At the transition-state theory on ωB97M-V//r2SCAN+rVV10 level, the reaction [C2H5O]* + HfI4 → I* + [C2H5O]HfI3 at a full inhibitor layer of ethanol (bound by EtOH + OH* → C2H5O* + H2O; 5.9 per nm²), less one molecule per cell, on a-HfO<sub>2</sub> (6.7 OH/nm²) (1.19 nm² cell, gas at 10 Pa) (remark: not checked against measurements; a lower path may exist; from a constrained structure, not a true saddle; one patch of a glass that a learned potential made; the top may be a constrained point on the way into the layer; with estimated vibrations) shows a Arrhenius activation energy of the reaction from the adsorbed state (250 °C) of 0.62 eV, a log10 of the rate constant of the reaction from the adsorbed state in s⁻¹ (250 °C) of 6.1 and a log10 of the reaction probability per collision (250 °C) of -3.8.
According to r2SCAN, polar orthorhombic (space group No. 29, Pca2_1) Hf<sub>0.5</sub>Zr<sub>0.5</sub>O<sub>2</sub> containing V on 12.5% of cation sites and compensating cation-site vacancies on 3.12% of cation sites (stress-free, one quasi-random Zr14Hf13V4O64 cell, uniform polarization reversal with the polar and spacer layers swapping roles) (remark: not checked against measurements) has a switching barrier of 40.6 meV per formula unit, an energy of the reversed state relative to the start, with the dopants left in place of 35.9 meV per formula unit and a spontaneous polarization (half the charge switched along c) of 35.2 μC/cm².
At the transition-state theory on RPBE//r2SCAN+rVV10 level, the reaction SiH2* → SiH* + H* (decomposition of an adsorbed fragment; the group's H moves to a surface Si atom that is two bonds from its site) bridging the two atoms of one dimer (Si and Si) on otherwise clean Si(001)-2×1, strained by +1.5% in its plane (2.44 nm² cell) (remark: r2SCAN+rVV10 missed its lab check on barriers; the path was followed in a higher electronic state) shows a log10 of the rate constant of crossing the barrier in s⁻¹ (400 °C) of 4.6, a log10 of the rate constant of crossing the barrier in s⁻¹ (600 °C) of 6.5, a log10 of the rate constant of crossing the barrier in s⁻¹ (800 °C) of 7.7 and a log10 of the rate constant of crossing the barrier in s⁻¹ (1000 °C) of 8.5.
At the RPBE on rescaled r2SCAN geometries level, the Al-Ru pair (Al on Cu's site and Ru on Cu's site) in Cu (Fm-3m) (108-site supercell) (remark: the same calculation in r2SCAN missed its lab check on indium's pairs in Cu and Ag) shows a binding energy (of the most stable configuration found, positive if they attract) of 0.291 eV.